aqueous-phase deprotonation [Hg(C3H4N2)(H2O)5]²⁺ → [Hg(C3H4N2)(OH)(H2O)]⁺ + H⁺ + 3 H2O, ligand, in any protonation state: imidazole / LC-ωPBE-D3(BJ)/SMD//B3LYP-D4 with no outer waters and a literature proton hydration energy (remark: the same calculation in ωB97M-V/SMD missed its lab check; the method's mean absolute error on like measurements is 4.1 log units) / pKa value at 25 °C: -5.3
H_O substitution in the TiN(001)/amorphous HfO2/TiN(001) sandwich, 1.8 Å from the outermost electrode layer at interface 1, site with 2 Hf + 1 Ti nearest neighbours, areal density 8.6×10¹³ cm⁻² / DFT-PBEsol (remark: one site in one model; not checked against measurements) / ΔE_f at the gate-electrode Fermi level, H2 and O2 molecules as references: 4.72 eV
cluster of 4 Mn atoms on Al(111), without surface reaction / DFT-PBEsol (remark: the same calculation in r2SCAN+rVV10 missed its lab check) / energy change on going from the flat-lying to the heaped or upright form: 0.39 eV
a-InGaZnO4 cooled at a rate of 3 × 10¹² K/s, O atom (bonded to 1 In, 1 Ga and 1 Zn; 2.60 Å from the defect) at an O vacancy with one H 3.7 Å away (charge -1; as H on metal; the missing O was bonded to 1 In, 1 Ga and 2 Zn; the metals nearest to the vacant site are Ga at 1.2 Å, Ga at 1.7 Å, Ga at 2.8 Å, Zn at 3.0 Å and In at 3.3 Å) / HSE06 on r2SCAN geometries (remark: such values missed their lab check; a learned potential made the glass; it may ionize in a larger cell; metals trap two of the electrons, and in HSE06 such forms are almost never as stable as charge +1; the sign means little, as η is near 1) / C_Q (e²qQ/h) of ¹⁷O: 4.80 MHz